Computed values

| Crystal | Space group | Case | Theory | Remark | Result |
|---|---|---|---|---|---|
| CoNi2 | Immm | - | DFT (LDA) | - | density of states within about 0.2 eV of the Fermi level 0.962 states/eV per atom; mean Fermi velocity 3.038 10⁵ m/s; spin polarisation near the Fermi level -66.42 %; largest spin moment on one atom 1.637 μB |
| beryllium zinc telluride (BeZn3Te4) | P-43m, No. 215 | Se substitutional on Te (SeTe), substitution level 1/16 | r²SCAN+SOC | doubtful: it includes the strain energy of another functional's geometry | substitution energy -0.51 eV |